compound	symmetry	system	experimental value	functional	result
AlCaFO4Sr2	Ima2	-	-	HSE	theoretical band gap 6.1 eV
ZrNbNi6	P-6m2	-	-	r²SCAN	energy of the cheapest swap of two unlike atoms -0.09 eV
O3RaTi	R3m	-	-	r2SCAN+rVV10, averaged at 300 K	mean hole mass 2.64 mₑ
Cu2Hf	I4/mmm	(0 0 1) face	-	r²SCAN	surface energy 2.1 J/m²
GeSiTe3	P-31m	-	-	r2SCAN+rVV10	energy of the cheapest swap of two unlike atoms 0.34 eV
Cs12Hg12InSb11Se36	Cm	-	-	HSEsol	theoretical band gap with spin-orbit coupling 1.63 eV; density 6.04 g/cm³; energy above competing phases 40 meV/atom
V3B2	P4/mbm	no spin	V3B2 (P4/mbm): density 5.787 g/cm³ (X-ray density)	r²SCAN	density 5.93 g/cm³; cohesive energy 6.08 eV/atom; states at Fermi level 0.31 per eV per atom
Mg3S2Se	P-3m1	-	-	r²SCAN	bulk modulus 75 GPa
Al2GeMgN4	I-42m	(1 0 2) face	-	r2SCAN+rVV10	ionization potential 5.2 eV
α-silver metavanadate	C2/c	-	-	the study of doping limits (r2SCAN, against HSE06's band edges)	n-type doping limit below the conduction-band bottom 1.22 eV
Ni4Pt5	I4/mmm	-	-	r²SCAN	largest atomic moment 1.02 μB; magnetisation 0.46 T; size of the spin polarisation at Fermi level 40 %; lead of parallel spins over the best other order 7 meV per magnetic atom
As3Nb4	Cmcm	-	-	GGA-PBEsol	formation energy -0.7 eV per atom